crystal & symmetry & method & result \\
\hline
cubic ordered Ge0.625Si0.375 & P-43m & r2SCAN & min. optical phonon freq. at Γ (imag. as negative) 94.75 cm^-1 \\
rhombohedral PbSb2Te4 & R-3m & rVV10 & min. optical phonon freq. at Γ (imag. as negative) 33.15 cm^-1 \\
rhombohedral SrZnO2 & R-3m & PBEsol+U & min. optical phonon freq. at Γ (imag. as negative) 115.3 cm^-1; average high-frequency dielectric constant 3.373; polarization-averaged long-wavelength refractive index 1.837; birefringence (n_e − n_o) 0.114 \\
tetragonal Sc3Ru2Al & P4/mmm & PBEsol & min. optical phonon freq. at Γ (imag. as negative) 110.4 cm^-1; phonon contribution to the basal-plane electrical resistivity at 300 K 8.472 μΩ-cm; c-axis resistivity due to electron-phonon scattering at 300 K 14.30 μΩ-cm; electron-phonon coupling parameter 0.257; mean free path l_e of conduction electrons at 300 K 13.29 nm \\